DFT (r2SCAN) run on anatase TiO2 (I41/amd) with Si on 3.12% of the Ti sites (9.1×10²⁰ cm⁻³), periodic array of neutral dopants, at the undoped r2SCAN lattice, site symmetry -42m (remark: not checked against measurements) finished: average Si nearest-neighbor distance = 1.804 Å, smallest first-neighbour distance around silicon = 1.778 Å, max. Si NN distance = 1.817 Å, displacement Δr of Si relative to the host lattice site = 0.00 Å, average first-nearest-neighbor (1NN) distance at the host site prior to substitution = 1.951 Å